compound, space group, case, functional, remark, result
LiScF₄, "R3̄m, rhombohedral", shear strain of +3% between the [0001] and [11̄00] directions, HSEsol, -, calculated band gap 8.24 eV
MgHfO₃, "Pm3̄m, cubic", -, DFT-PBEsol, -, calculated band gap 0.79 eV
AlBP₂, "P6̄m2, hexagonal", at a pressure of 4.5 GPa, DFT (LDA), -, density of states within about 0.4 eV of the Fermi level 0.284 states/eV per atom
cotunnite-type SrH2, Pnma, -2.4% biaxial strain in the (001) plane, DFT-PBE, -, mean electron effective mass 0.59 electron masses
Ta₃AlC₂ MAX phase, -, -, DFT (LDA), doubtful: it includes the strain energy of another functional's geometry, formation energy -0.65 eV per atom
YGe2NbO8, I-4, -, DFT-r2SCAN, doubtful: it includes the strain energy of another functional's geometry, formation energy -2.55 eV per atom
LiAuS, "Fddd, orthorhombic", +1% (100) biaxial strain, DFT-PBE, -, "energy relative to the unstrained cell 0.551 meV/atom; mean in-plane stress, positive in tension 0.535 GPa"
SnGeSi, "Pmm2, orthorhombic", uniaxially strained by +0.75% along [001], DFT-r2SCAN, -, lattice constant a 4.130 Å; lattice constant b 4.161 Å; lattice constant c 17.89 Å; density 4.741 g/cm³; mean distance to the nearest neighbour 2.515 Å; shortest distance from Si to its first shell of neighbours 2.427 Å
Ag₄In, "Ccce, orthorhombic", -, DFT-PBEsol, -, density of states within about 0.2 eV of the Fermi level 0.280 states/eV per atom
Ti₆InPb, "P6̄m2, hexagonal", "(112̄0) in-plane biaxial strain of -3%, no out-of-plane cell relaxation", DFT (LDA), -, "energy relative to the unstrained cell 33.69 meV/atom; mean in-plane stress, positive in tension -10.06 GPa"
InGa2AlO6, R3, -2.4% biaxial strain in the (0001) plane, DFT-PBEsol, -, lattice constant a 4.956 Å; lattice constant c 13.90 Å; density 6.355 g/cm³; mean distance to the nearest neighbour 1.912 Å; shortest distance from O to its first shell of neighbours 1.888 Å; longest distance from O to its first shell of neighbours 2.246 Å
M'-type YTaO₄, -, +2% (010) biaxial strain, DFT-PBE, -, "hole mass (harmonic mean over directions) 1.897 m_e; energy relative to the unstrained cell 9.645 meV/atom; mean in-plane stress, positive in tension 5.926 GPa"